Calculated properties

At the DFT-HSE06 level, a (100) slab of CaCuGa<sub>2</sub>Pt (space group P4/nmm, tetragonal) (film thickness 4.3 Å) shows a work function Φ of 3.20 eV.
At the r2SCAN+rVV10 level, a (110) slab of Co<sub>2</sub>Fe<sub>5</sub>NiPt<sub>2</sub> (space group P4mm, tetragonal) (film thickness 3.8 Å) shows a work function Φ of 4.86 eV.
At the DFT-PBEsol level, a (100) slab of In<sub>3</sub>Ru (space group P4<sub>2</sub>/mnm, tetragonal) (film thickness 10.5 Å) shows a work function Φ of 4.11 eV.
At the DFT-PBEsol level, a (10-10) slab of N<sub>2</sub>YZr (space group R-3m, rhombohedral) (film thickness 9.5 Å) shows a work function Φ of 3.70 eV.
At the DFT-HSE06 level, a (0001) film of Ca3Mg4Y2 (about 10 Å thick (on the ordered crystal's own axes), with Na for the outermost Ca) (remark: doubtful) shows a work function Φ of 2.77 eV.
At the DFT-r2SCAN level, a (110) slab of CuTiZr<sub>2</sub> (roughly 11 angstroms thick) shows a work function Φ of 3.92 eV.
At the DFT (LDA) level, a (100) slab of LaMg<sub>2</sub>Zn<sub>2</sub> (space group I4/mmm, tetragonal) (film thickness 4.3 Å) shows a work function Φ of 3.61 eV.
At the DFT-r2SCAN level, a (110) slab of CuRuZn<sub>2</sub> (thickness ≈ 8 Å, Ni substituted for the outermost Cu) shows a work function Φ of 4.63 eV.
According to DFT-HSE06, a (001) slab of NpSi (space group Cmcm, orthorhombic) (film thickness 10.2 Å) has a work function Φ of 4.04 eV.
At the BLYP level, a (110) slab of Ir<sub>4</sub>NiY<sub>5</sub> (space group P4/mmm, tetragonal) (film thickness 9.4 Å) shows a work function Φ of 2.61 eV.
At the DFT-PBEsol level, a (110) slab of CoFe (space group Pm-3m, cubic) (film thickness 5.9 Å) shows a work function Φ of 4.99 eV.
According to SCAN+rVV10, a two-dimensional (2D) nanosheet of AsNi<sub>2</sub>Se<sub>2</sub> (space group P6<sub>3</sub>/mmc, hexagonal) (4-layer-thick film) has a work function Φ of 5.35 eV.